DFT results

HSE06-D3(BJ)//r²SCAN+rVV10 with a ωB97M-V cluster correction gives the reaction O-H* + SiMe(OMe)3 → O-SiMe(OMe)2* + MeOH (first ligand exchange) on amorphous SiO2 with 4.1 × 10¹⁴ OH groups/cm² (simulation box cross-sectional area: 1.45 nm2) (remark: r2SCAN+rVV10 missed its lab check on barriers; one patch of a glass that a learned potential made) an E_act (adsorbed reactants → TS) of 1.37 eV, an ETS relative to the separated reactants of 0.04 eV, a backward activation energy from the adsorbed product complex of 1.30 eV and an overall barrier Eb (biggest climb from any state to a downstream state, up to and including desorption) of 1.37 eV.
r²SCAN+rVV10 gives the etch step (*Si)(*SiH)2SiH + HBr(g) → (*Si)(*SiH)SiHBr + *SiH2 (HBr breaking the Si-Si chain bond) on (110) surface of silicon with every outermost atom terminated by a single hydrogen atom (simulation box with 1.25 nm² in-plane area) (remark: this method missed its lab check on barriers) an E_act (adsorbed reactants → TS) of 1.59 eV, a barrier height relative to the separated reactants of 1.43 eV, a ΔE‡_rev of 1.33 eV and an overall energy barrier (largest rise from any state to a later one) of 1.59 eV.
optB88-vdW//r²SCAN+rVV10 predicts that the reaction CF3C2H4SH → C3H4F3S* + H* (by S-H scission, opening one of the surface's Si-N bonds) on amorphous Si3N4 film surface with NH2 and NH site densities of 4.3 and 4.3 nm⁻², respectively (1.16 nm² of surface per supercell) (remark: r2SCAN+rVV10 missed its lab check on barriers; its edge-sharing tetrahedra may be unusually reactive; one patch of a glass that a learned potential made; the slab has a lower form) has a surface reaction barrier starting from the adsorbed state of 0.70 eV and a TS energy relative to separated reactants of -0.18 eV.
r²SCAN+rVV10 predicts that the reaction Si2H6(g) → Si2H5* + H* (dissociative adsorption) at the two atoms of one dimer (bare Ge and bare Ge) on clean Si0.5Ge0.5(001)-(2×1) strained to Si (−2.0%) (slab model with a 2.36 nm² lateral cell) (remark: this method missed its lab check on barriers; one random arrangement of the alloy) has a barrier height referenced to the adsorbed state of 0.50 eV, a transition state energy with respect to the isolated reactants of -0.14 eV, a backward reaction barrier of 1.75 eV and an overall energy barrier (largest rise from any state to a later one) of 0.50 eV.